Computed values

HSE06 run on CsRbV2N4 (F-43m) finished: theoretical band gap = 1.3 eV